Calculated properties

gas-phase reaction ZrI4 → ZrI3 + I / a collision-limit estimate on CCSD(T)//PBE0-D3(BJ) (remark: not checked against measurements) / upper bound on log10(k∞/s⁻¹) at 200 °C -18.9 / upper bound on log10(k∞/s⁻¹) at 300 °C -12.5 / upper bound on log10(k∞/s⁻¹) at 400 °C -8.0
amorphous In-Ga-Zn-O (In:Ga:Zn = 3:1:2), In atom (bonded to 5 O at 2.07 to 2.18 Å) (the higher in coupling of 2 such), melt-quench model no. 5, without defects / LAK on r2SCAN geometries (remark: such values missed their lab check, which had only other elements; a learned potential made the glass) / ¹¹⁵In quadrupole coupling C_Q (eQV_zz/h) 201 MHz
amorphous Si2N2O surface model with NH2, OH and NH groups at respective areal densities of 1.7, 3.4 and 3.4 nm⁻², methylsilane adsorbed, 1.18 nm² slab cell, gas phase at 10 Pa / transition-state theory on rev-vdW-DF2//r2SCAN+rVV10 (remark: not checked against measurements; one patch of a glass that a learned potential made; the slab has a lower form) / common logarithm of the fraction of sites occupied by the intact molecule at equilibrium at 250 °C, disregarding reactions -8.2
the aqueous cleavage of the Si-Si bond of Si(OH)3-SiH3 (a cluster model of silicon) by HF2⁻, 2 further explicit waters, etchant at 1 mol/L, associative path / ωB97M-V/SMD//B3LYP-D4 (remark: this method missed its lab check) / gas-phase electronic energy component of the Gibbs free energy of activation at 25 °C -96.6 kJ mol⁻¹ / solvation contribution to the Gibbs free energy of activation (implicit solvent, 25 °C) 95.8 kJ mol⁻¹ / ZPE contribution to ΔG‡ at 25 °C 5.6 kJ mol⁻¹ / thermal enthalpy contribution to ΔG‡ at 25 °C 2.3 kJ mol⁻¹ / entropic barrier −TΔS‡ at 25 °C 42.2 kJ mol⁻¹
indium gallium oxide (amorphous, 2 In per 1 Ga), In atom (bonded to 6 O; 3.57 Å from the defect) at an O vacancy holding one H (charge +1; as H on metal; the missing O was bonded to 2 In and 1 Ga; nearest metals Ga at 1.9 Å, In at 2.0 Å, In at 2.1 Å, Ga at 3.4 Å and In at 3.6 Å) / HSE06 on r2SCAN geometries (remark: such values missed their lab check, which had only other elements; a learned potential made the glass; the sign means little, as η is near 1) / ¹¹⁵In quadrupole coupling C_Q (eQV_zz/h) -169 MHz
gas-phase dissociative electron attachment e⁻ + MoMeF → MoF⁻ + CH3 / ωB97M-V//ωB97X-D3(BJ) (remark: not checked against measurements; a ground state's spin is unsure) / thermochemical threshold at 0 K 1.56 eV
gas-phase dissociative electron attachment e⁻ + ZnCl(OEt) → Zn(OEt) + Cl⁻ / ωB97M-V//ωB97X-D3(BJ) (remark: not checked against measurements) / thermochemical threshold at 0 K 0.93 eV
gas-phase ion-pair formation e⁻ + Zn(tBu) → Zn⁺ + tBu⁻ + e⁻ / CCSD(T)//ωB97X-D3(BJ) (remark: not checked against measurements) / thermochemical threshold at 0 K 9.83 eV
bulk crystalline NiCl2 [R-3m], etch reaction NiCl2(s) + PF3(g) → NiCl2(PF3)(g) / HSE06-D3(BJ)//r2SCAN+rVV10 (remark: only r2SCAN+rVV10 has a lab check's verdict; another spin state is close in energy) / overall reaction energy per atom removed 1.98 eV
Mo at the Σ3 (111)[1-10] symmetric tilt grain boundary (coherent twin) in fcc Cu, substituting for Cu, 3.01 solute atoms per nm² / PBEsol + Landauer transport (remark: the same calculation in r2SCAN missed its lab check on pure metals' clean boundaries; the solute hardly binds there; the solute's site lies off the boundary plane; may not be converged) / solute-induced increase in specific grain boundary resistance 0.896 fΩ m² / resistance-area product 0.922 fΩ m² / mean probability of electron backscattering at the interface 50.7 % / Landauer conductance per unit area 0.5497 ×10¹⁵ S/m²
a-In2O3, O atom (neighbours In at 2.23 Å (which has 6 O), In at 2.24 Å (6 O), In at 2.25 Å (6 O)), defect-free quenched configuration #4, spectral broadening 1 eV, measured ZnO peak used as the energy calibration standard / LAK with a full core hole on r2SCAN geometries (remark: not checked against measurements; a learned potential made the glass) / cross section at the 1st of 4 maxima in the O K-edge NEXAFS spectrum 1.16 Mb / cross section at the 2nd of 4 maxima in the O K-edge NEXAFS 0.73 Mb / O K-edge XANES intensity at the top of peak 3 of 4 (as a cross section) 0.74 Mb / σ_peak (O K-edge, peak 4 of 4) 0.36 Mb
the gas-phase dissociative ionization e⁻ + RuCl2Br2 → RuClBr2 + Cl⁺ + 2 e⁻ / r2SCAN-D4//ωB97X-D3(BJ) (remark: not checked against measurements) / thermochemical threshold at 0 K 15.68 eV
HfSiO4 [I41/amd], Ti on Hf's site next to interstitial H, charge +1, C1 symmetry, local vibrational mode: the 3rd highest of 4, a bend or wag of H across its bond to O, in a phonon gap / r²SCAN (remark: its lab check passed, but had no case like this) / ω_harm 774 1/cm / harmonic vibrational frequency with ¹⁸O substituted for ¹⁶O at an O site 0.99 Å from the defect H atom 763 1/cm
dissociation of adsorbed SiClF2 into SiF2* and Cl* on Si-terminated CoSi2(111) / optB88-vdW//rev-vdW-DF2 (remark: not checked against measurements) / reaction energy with each species adsorbed separately 0.32 eV
amorphous HfO2 with 6.7 OH/nm², reaction OH* + pyrrole → NC4H4* + H2O, 1.19 nm² slab cell, gas phase at 10 Pa / transition-state theory on rev-vdW-DF2//r2SCAN+rVV10 (remark: this method missed its lab check on sticking probabilities; an approximate top, which may be no true saddle; one patch of a glass that a learned potential made) / log10 of the net rate per site in s⁻¹ at 150 °C, for this reaction in the absence of competing ones -4.3 / log10 of the net rate per site in s⁻¹ at 250 °C, for this reaction in the absence of competing ones -2.7 / log10 of the net rate per site in s⁻¹ at 350 °C, for this reaction in the absence of competing ones -1.7 / log10 of the net rate per site in s⁻¹ at 450 °C, for this reaction in the absence of competing ones -0.9
gas-phase dissociation RhCp(NCMe) → Rh(NCMe) + Cp, NCMe: acetonitrile / B2GP-PLYP-D3(BJ)//ωB97X-D3(BJ) (remark: not checked against measurements) / bond strength (BDE, 0 K) 3.19 eV
gas-phase dissociative ionization e⁻ + Ir(dmae)2 → Ir(dmae)⁺ + dmae + 2 e⁻, dmae: 2-dimethylaminoethoxo / ωB97M-V//ωB97X-D3(BJ) (remark: not checked against measurements) / thermochemical threshold at 0 K 11.89 eV
gas-phase electron-impact dissociative ionization Rh(C2H4)(CO) + e⁻ → CO⁺ + Rh(C2H4) + 2e⁻ / CCSD(T)//ωB97X-D3(BJ) (remark: not checked against measurements) / thermochemical threshold at 0 K 15.70 eV
wurtzite AlN, Co(Al) defect, growth conditions chosen to minimise the dopant's formation energy, chemical potentials of 0 eV (Co) and -2.23 eV (Al) referenced to the elements / r2SCAN with HSE06 band edges (remark: an unsure finite-size correction; not checked against measurements) / defect formation energy at the valence band maximum (q = -3) 16.90 eV
(-111)-oriented β-ZrF4 surface, reaction Zr(acac)2* + 2 F* → Zr vacancy + ZrF2(acac)2(g) at a top Zr atom (originally bonded to 6 F), simulation cell with a 1.80 nm² cross-section parallel to the surface / ωB97M-V//r2SCAN+rVV10 (remark: not checked against measurements) / E_des of the etch product 2.64 eV
wurtzite Ga0.75Sc0.25N with Lu on 4.17% of the cation sites, stress-free, one quasi-random Ga34Sc12Lu2N48 cell / LDA (remark: not checked against measurements) / piezoelectrically stiffened longitudinal sound velocity along the c axis 6.90 km s⁻¹
Al–Ga co-doped polar o-phase ZrO2 (Pca2_1) with Al on 3.12% and Ga on 3.12% of cation sites, compensated by vacancies on 1.56% of O sites, stress-free cell, one SQS of composition Zr30AlGaO63, uniform +P to -P reversal, polar ↔ spacer layers / r2SCAN+rVV10 / volume per cation at the transition state 33.81 Å³ / calculated band gap Eg (at the transition state) 3.99 eV
freestanding ZrO2 membrane with (010) faces and 6 cation layers, derived from the antipolar orthorhombic Pbca polymorph, clean surfaces, biaxial strain ε = -3%, indices of the 10.1 × 5.3 × 5.1 Å bulk cell / r2SCAN+rVV10 (remark: not checked against measurements; the k-mesh can miss a band edge) / χ (bulk CBM, two-surface average) 3.77 eV
a-Ga2O3, O atom (bonded to 3 Ga; 3.82 Å from the defect) at interstitial H (charge +1; as a hydroxyl; nearest metals Ga at 2.3 Å, Ga at 2.4 Å, Ga at 2.5 Å, Ga at 2.7 Å and Ga at 3.1 Å) / LAK on r2SCAN geometries (remark: such values missed their lab check; a learned potential made the glass) / ¹⁷O quadrupole coupling constant (C_Q) 3.91 MHz
As DB [one Al, one Ga, one In back-bonded] near the Al2O3/As-terminated In0.5Ga0.5As(001) interface, in In0.5Ga0.5As, 0.8 Å from the lower As-terminated In0.5Ga0.5As(001)/Al2O3 interface (no. 2) / TASK (remark: one site in one model; shallow levels aren't counted; the defect moves or rebonds away from this site) / equilibrium charge state with EF = E_VBM of In0.5Ga0.5As 1 e / charge state with the lowest formation energy for EF at the CBM of In0.5Ga0.5As -1 e
the gas-phase reaction B(tBu)3 → B(tBu)2 + tBu / PBE0-D3(BJ) (remark: not checked against measurements) / bond dissociation energy at 298 K (as an enthalpy) 285.5 kJ mol⁻¹ / reaction entropy change at 298 K, 1 bar 238 J/(mol K)
methylated silica glass (SiCOH) with three Si atoms for every two methyl groups (simulation cell Si₂₇C₁₈O₄₅H₅₄), reaction Si-O + HF → Si-F + H-O of one molecule with one Si-O bond, at one 1.63 Å bond picked as typical, with the attacked Si bonded to 3 O and 1 C, and the leaving O to 2 Si at an angle of 145° to the bond, in the product / r2SCAN+rVV10 (remark: the glass is a bond-switching model) / Bader atomic charge Q of the attacked silicon centre 3.16 e / net atomic charge of the leaving O from Bader analysis -1.48 e / atoms-in-molecules (AIM) net charge of the molecule's fluorine -0.86 e / partial charge (Bader) on the transferred H 0.67 e
gaseous Mo(C2H4)(CO)5, name: pentacarbonyl(ethylene)molybdenum / ωB97X-D3(BJ) / zero-point energy correction 2.623 eV
4-atom Ag nucleus on a Ta(110) substrate, adsorption only, no surface reaction / PBEsol (remark: the same calculation in r2SCAN+rVV10 missed its lab check) / energy of the heaped or upright form less the flat-lying form 1.26 eV
gas-phase dissociative ionization e⁻ + AlMe3(CO) → AlMe3 + CO⁺ + 2 e⁻ / ωB97M-V//ωB97X-D3(BJ) (remark: not checked against measurements) / thermochemical threshold at 0 K 14.48 eV
4H-SiC, Cu(Si) defect, at the h site of Si, total magnetic moment 2 μ_B for q = -1 and 1 μ_B for q = -2 / HSE06 (remark: such energies were too low in their lab check) / vertical emission energy for radiative capture of an electron by the defect in charge state -1 1.00 eV / E_abs for electron photoemission to the conduction band from q = -2 (vertical) 1.56 eV / vertical luminescence energy for valence-band hole capture, initial defect charge -2 1.58 eV / vertical absorption energy for exciting a valence band electron to the defect at charge -1 2.14 eV
the reaction Ru(dmpd)2* + O* → Ru(CH3C(CH)CHC(CH2)CH3)(dmpd)* + OH* on Ru(10-15), dmpd: 2,4-dimethylpentadienyl / harmonic transition-state theory on rev-vdW-DF2 (remark: this method missed its lab check on barriers; a much lower path may exist) / log10 of the forward rate constant in s⁻¹ at 200 °C, per site at unit coverages -3.4 / log10 of the forward rate constant in s⁻¹ at 300 °C, per site at unit coverages -0.6 / log10 of the forward rate constant in s⁻¹ at 400 °C, per site at unit coverages 1.3 / log10 of the reverse rate constant in s⁻¹ at 300 °C, per site at unit coverages -10.7